First-principles data

reduced-density amorphous InGaZnO4 (ρ = 4.75 g cm⁻³), O atom (bonded to 2 In and 1 Zn at 1.84 to 2.05 Å), no defects, quench #1 by HSE06 on r²SCAN geometries (remark: such values missed their lab check; a learned potential made the glass) -> quadrupole coupling C_Q of ¹⁷O 4.26 MHz
amorphous oxide with a metal composition of In:Ga:Zn = 2:2:1, O atom (bonded to 1 In, 1 Ga and 2 Zn at 1.93 to 2.15 Å), no defects, quench #5 by LAK on r²SCAN geometries (remark: such values missed their lab check; a learned potential made the glass) -> quadrupole coupling C_Q of ¹⁷O -1.55 MHz
amorphous oxide with a metal composition of In:Ga:Zn = 1:1:4, O atom (bonded to 1 Ga and 3 Zn; 3.31 Å from the defect) at an O vacancy (charge +2; the missing O was bonded to 1 In and 3 Zn; nearest metals Zn at 2.4 Å, Zn at 2.4 Å, Zn at 2.4 Å, In at 2.6 Å and Zn at 3.1 Å) by LAK on r²SCAN geometries (remark: such values missed their lab check; a learned potential made the glass; includes a lasting rearrangement of the glass; the sign means little, as η is near 1) -> quadrupole coupling C_Q of ¹⁷O -1.33 MHz
amorphous oxide with a metal composition of In:Ga:Zn = 1:3:2, O atom (bonded to 2 In, 1 Ga and 1 Zn; 3.50 Å from the defect) at an O vacancy (charge +2; the missing O was bonded to 2 In, 1 Ga and 1 Zn; nearest metals Ga at 2.1 Å, In at 2.3 Å, Zn at 2.5 Å, In at 2.7 Å and Ga at 3.6 Å) by LAK on r²SCAN geometries (remark: such values missed their lab check; a learned potential made the glass; includes a lasting rearrangement of the glass) -> quadrupole coupling C_Q of ¹⁷O -1.37 MHz
amorphous oxide with a metal composition of In:Ga:Zn = 2:1:2, O atom (bonded to 1 In and 3 Zn; 3.20 Å from the defect) at interstitial H (charge +1; as a hydroxyl; nearest metals Ga at 2.4 Å, In at 2.4 Å, In at 2.7 Å, Zn at 2.8 Å and Zn at 3.0 Å) by HSE06 on r²SCAN geometries (remark: such values missed their lab check; a learned potential made the glass) -> quadrupole coupling C_Q of ¹⁷O -2.41 MHz
amorphous In2O3, O atom (bonded to 4 In at 2.12 to 2.47 Å), defect-free, quenched sample 2 by LAK on r²SCAN geometries (remark: such values missed their lab check; a learned potential made the glass) -> quadrupole coupling C_Q of ¹⁷O 2.85 MHz
amorphous In-Ga-Zn oxide (In:Ga:Zn = 3:1:2), O atom (bonded to 2 In and 2 Zn at 2.00 to 2.21 Å), defect-free, quenched sample 5 by r2SCAN (remark: such values missed their lab check; a learned potential made the glass) -> quadrupole coupling C_Q of ¹⁷O 2.34 MHz, field-gradient asymmetry η 0.27
amorphous oxide with a metal composition of In:Ga:Zn = 5:1:3, O atom (bonded to 3 In; 3.36 Å from the defect) at interstitial H (charge +1; as a hydroxyl; nearest metals In at 2.5 Å, In at 2.7 Å, Zn at 2.8 Å, In at 2.9 Å and In at 3.0 Å) by r2SCAN (remark: such values missed their lab check; a learned potential made the glass) -> quadrupole coupling C_Q of ¹⁷O 6.12 MHz, field-gradient asymmetry η 0.43
amorphous oxide with a metal composition of In:Ga:Zn = 1:2:1, O atom (bonded to 2 Ga and 2 Zn at 1.89 to 2.32 Å), no defects, quench #4 by r²SCAN with semicore states (remark: such values missed their lab check; a learned potential made the glass) -> quadrupole coupling C_Q of ¹⁷O 2.94 MHz
amorphous In-Zn mixed oxide with a molar In-to-Zn ratio of 1:3, O atom (bonded to 1 In and 3 Zn; 3.30 Å from the defect) at an O vacancy (charge 0; the missing O was bonded to 4 Zn; nearest metals Zn at 1.5 Å, Zn at 1.9 Å, Zn at 2.2 Å, Zn at 2.3 Å and Zn at 3.3 Å) by r2SCAN (remark: such values missed their lab check; a learned potential made the glass; includes a lasting rearrangement of the glass) -> quadrupole coupling C_Q of ¹⁷O -2.27 MHz, field-gradient asymmetry η 0.53
amorphous Ga-Zn oxide (Ga:Zn = 2:1), O atom (bonded to 2 Ga and 1 Zn; 2.72 Å from the defect) at an O vacancy (charge +2; the missing O was bonded to 1 Ga and 2 Zn; nearest metals Ga at 1.9 Å, Zn at 2.9 Å, Ga at 2.9 Å, Zn at 3.0 Å and Zn at 3.1 Å) by LAK on r²SCAN geometries (remark: such values missed their lab check; a learned potential made the glass) -> quadrupole coupling C_Q of ¹⁷O 5.11 MHz
amorphous In-Ga-Zn oxide (In:Ga:Zn = 2:1:1), O atom (bonded to 1 Ga and 3 Zn at 1.88 to 2.20 Å), defect-free, quenched sample 4 by HSE06 on r²SCAN geometries (remark: such values missed their lab check; a learned potential made the glass) -> quadrupole coupling C_Q of ¹⁷O 3.60 MHz
amorphous In-Zn mixed oxide with a molar In-to-Zn ratio of 1:1, O atom (bonded to 1 In and 3 Zn; 3.02 Å from the defect) at an O vacancy (charge +2; the missing O was bonded to 1 In and 3 Zn; nearest metals Zn at 1.9 Å, In at 2.1 Å, Zn at 2.2 Å, Zn at 3.1 Å and Zn at 3.2 Å) by LAK on r²SCAN geometries (remark: such values missed their lab check; a learned potential made the glass) -> quadrupole coupling C_Q of ¹⁷O 1.41 MHz
amorphous oxide with a metal composition of In:Ga:Zn = 1:1:2, O atom (bonded to 2 Ga and 1 Zn at 1.84 to 2.00 Å) (the lower in coupling of 2 such), no defects, quench #5 by LAK on r²SCAN geometries (remark: such values missed their lab check; a learned potential made the glass) -> quadrupole coupling C_Q of ¹⁷O 4.93 MHz
amorphous oxide with a metal composition of In:Ga:Zn = 3:2:1, O atom (bonded to 3 In and 1 Ga; to 2 In and 1 Ga without the defect; 2.51 Å from the defect) at interstitial H (charge -1; as H on metal; nearest metals In at 1.9 Å, In at 2.0 Å, Ga at 2.8 Å, Ga at 3.0 Å and In at 3.5 Å) by r2SCAN (remark: such values missed their lab check; a learned potential made the glass; the structure isn't a minimum in HSE06; usually not the lowest form at this charge) -> quadrupole coupling C_Q of ¹⁷O -2.90 MHz, field-gradient asymmetry η 0.79
amorphous oxide with a metal composition of In:Ga:Zn = 10:1:1, O atom (bonded to 3 In and 1 Zn; 3.42 Å from the defect) at an O vacancy (charge +2; the missing O was bonded to 3 In; nearest metals In at 2.4 Å, In at 2.6 Å, In at 2.9 Å, In at 2.9 Å and Zn at 3.2 Å) by HSE06 on r²SCAN geometries (remark: such values missed their lab check; a learned potential made the glass) -> quadrupole coupling C_Q of ¹⁷O -2.37 MHz
amorphous oxide with a metal composition of In:Ga:Zn = 4:2:3, O atom (bonded to 2 In, 1 Ga and 1 Zn at 1.98 to 2.21 Å), no defects, quench #4 by r²SCAN with semicore states (remark: such values missed their lab check; a learned potential made the glass) -> quadrupole coupling C_Q of ¹⁷O 1.83 MHz
amorphous Ga-Zn mixed oxide with a molar Ga-to-Zn ratio of 5:1, O atom (bonded to 3 Ga; 2.64 Å from the defect) at interstitial H (charge +1; as a hydroxyl; nearest metals Ga at 2.4 Å, Ga at 2.6 Å, Ga at 2.6 Å, Ga at 2.8 Å and Ga at 3.4 Å) by r2SCAN (remark: such values missed their lab check; a learned potential made the glass; includes a lasting rearrangement of the glass) -> quadrupole coupling C_Q of ¹⁷O 5.07 MHz, field-gradient asymmetry η 0.39
amorphous In-Ga-Zn oxide (In:Ga:Zn = 2:1:3), O atom (bonded to 1 In and 3 Zn at 1.90 to 2.18 Å), defect-free, quenched sample 1 by r²SCAN with semicore states (remark: such values missed their lab check; a learned potential made the glass) -> quadrupole coupling C_Q of ¹⁷O 3.08 MHz
amorphous In-Zn oxide (In:Zn = 5:1), O atom (bonded to 4 In at 2.11 to 2.38 Å), defect-free, quenched sample 1 by LAK on r²SCAN geometries (remark: such values missed their lab check; a learned potential made the glass) -> quadrupole coupling C_Q of ¹⁷O -2.17 MHz
amorphous In-Ga-Zn oxide (In:Ga:Zn = 1:3:6), O atom (bonded to 1 In, 1 Ga and 2 Zn; 3.13 Å from the defect) at an O vacancy (charge +2; the missing O was bonded to 1 In, 1 Ga and 1 Zn; nearest metals Ga at 2.3 Å, Zn at 2.4 Å, In at 2.5 Å, Ga at 2.7 Å and Zn at 3.2 Å) by HSE06 on r²SCAN geometries (remark: such values missed their lab check; a learned potential made the glass) -> quadrupole coupling C_Q of ¹⁷O -3.69 MHz